[DFT-PBEsol] VP4 (C2/c): average DOS within approximately ±0.2 eV of the Fermi level = 0.454 states/eV per atom
[DFT (r2SCAN)] Sc₃Pt₇Si₄ (P-1): average DOS within approximately ±0.4 eV of the Fermi level = 0.416 states/eV per atom
[DFT (LDA)] (110)-oriented half-Heusler LiGaSi surface, film 22.6 angstroms in thickness (remark: doubtful): work function φ = 4.29 eV
[r²SCAN+D3(BJ)] CaLaBi6 (P4/mmm), neutral Bi vacancy (next to 8 Bi, 2 Ca and 2 La), 32-atom cell (remark: doubtful): average DOS within approximately ±0.4 eV of the Fermi level = 0.552 states/eV per atom
[DFT (r2SCAN)] Ta₅Nb₂MoC₈ (Pm): V/N = 11.4 Å3/atom
[rVV10] PbBi₂Po₄ (R-3m): V/N = 38.3 Å3/atom
[r²SCAN+D3(BJ)+SOC] (11-20)-oriented SrCuGe surface (P-6m2), film 6.2 angstroms in thickness: work function φ = 3.12 eV
[DFT-PBEsol] (11-20)-oriented MgZn₃Se₃Te surface (P3m1), film 10.3 angstroms in thickness: ionization potential = 5.40 eV
[DFT (r2SCAN)] (001)-oriented Hf₅Ru₆Sn surface (Immm), film 13.6 angstroms in thickness: average DOS within approximately ±0.2 eV of the Fermi level = 0.493 states/eV per atom
[DFT-PBEsol] W4Ni3 (P1), Nb substituting for W (site 2 of 4), 1 in 16: substitutional energy = -0.22 eV
[r²SCAN+D4] CdZn5S3Se3 (Cm), neutral Se vacancy (site 2 of 3), 36-atom cell: theoretical width of the largest electronic gap close to E_F = 2.167 eV, theoretical HOMO-LUMO energy gap ΔE_HL = 2.167 eV
[SCAN] G-phase MnAl₁₂, Tl_{Al} defect, doped with 8.33% thallium: average DOS within approximately ±0.4 eV of the Fermi level = 0.292 states/eV per atom